DFT results

Calculations on CaSnSe2 [P4/mmm] with BEEF-vdW (remark: doubtful: the cell and its end members may not have kept one structure) yield a mixing energy relative to SnSe and CaSe in the Fm-3m structure of 12.95 meV per atom.